PBEsol gives silver substituting for gallium (AgGa) in GaInO₄Zn (R3m) (ordered model, charge q = 0) (remark: its small supercell probably lowers the symmetry) a nearest-neighbor Ag–O distance of 1.97 Å, a radial force constant of the shortest Ag–O pair of 13.0 eV/Å², an Ag–O distance to the 2nd nearest O atom of 1.99 Å, a k_stretch(Ag–O) for the 2nd closest O atom to Ag of 10.6 eV/Å², an Ag–O distance (3rd to 4th nearest O atoms) of 2.11 Å and an Ag–O bond-stretching force constant k (3rd–4th closest O atoms) of 5.1 eV/Å².